Computed values

r2SCAN+D4 gives La3PtBi2Sb in R3m a heat of formation of -1.3 eV/atom.
DFT-r2SCAN gives TaBeB in P63/mmc a mean atomic volume of 10 A^3/atom.
DFT-r2SCAN gives NbRuIn2Sn3 in Cmce a heat of formation of -0.1 eV/atom.
DFT-r2SCAN predicts that Pt3Si in I4/mcm has a mean atomic volume of 15 A^3/atom.
DFT-r2SCAN predicts that Fe3Co2Ga3 in R3m has a net magnetic moment μ of 1.2 μB per atom.
DFT-r2SCAN gives LiTaWN4 in P-1 a calculated E_g (direct) of 1.44 eV.
DFT-r2SCAN gives a (101)-oriented LiCN surface in Cmcm an E_vac − E_F of 2.9 eV.
r2SCAN+rVV10 gives W3SiN5 in P-3 a net magnetic moment μ of 0.0 μB per atom.